{"compound": "alpha-quartz SiO2", "space_group": "P3_221", "system": "phosphorus dopant on a silicon site adjacent to a boron dopant on a silicon site, charge -1, spin 1/2, about C1 symmetry, nucleus: O with 1 P at 1.61 Å and 1 Si at 1.62 Å, 1.61 Å from the atom with the most spin, the lower in isotropic coupling's size of 2 such", "method": "r²SCAN on HSE06 geometries", "remark": "this charge is never the stable one; in a test radical the isotropic part was over 25% off the all-electron value", "¹⁷O isotropic hyperfine coupling constant [MHz]": -22.2, "¹⁷O dipolar hyperfine coupling T (A∥ = a_iso + 2T) [MHz]": -3.14}
{"compound": "monoclinic HfO2", "space_group": "P2_1/c", "system": "ruthenium dopant on a hafnium site, charge -3, spin 1/2, about C1 symmetry, nucleus: O with 3 Hf at 2.05 to 2.15 Å, 3.11 Å from the atom with the most spin", "method": "PBEsol on HSE06 geometries", "remark": "this charge is never the stable one", "¹⁷O isotropic hyperfine coupling constant [MHz]": -10.3, "¹⁷O dipolar hyperfine coupling T (A∥ = a_iso + 2T) [MHz]": -3.23, "quadrupolar coupling constant χ of oxygen-17 [MHz]": -0.55, "local spin population from Voronoi analysis [electrons]": 0.028}